Calculated properties

r2SCAN+rVV10 run on SrFeCO2 (space group P4/mmm), +1.5% uniaxial strain along [001], other dimensions held finished: DOS near E_F (about ±0.2 eV) = 0.225 states/eV per atom, degree of spin polarisation around E_F = 14.20 %, largest local spin magnetic moment μ_spin = 2.965 Bohr magnetons
LAK run on hexagonal AlRh3 (space group P-6m2) finished: DOS near E_F (about ±0.2 eV) = 1.117 states/eV per atom, Fermi velocity averaged over the Fermi surface = 3.166 10⁵ m/s
DFT (PBE) run on BaMo2As2 (space group I4/mmm) finished: DOS near E_F (about ±0.2 eV) = 0.665 states/eV per atom
r2SCAN meta-GGA run on CoNiSi2 (space group P4/mmm) finished: DOS near E_F (about ±0.2 eV) = 0.516 states/eV per atom, Fermi velocity averaged over the Fermi surface = 4.197 10⁵ m/s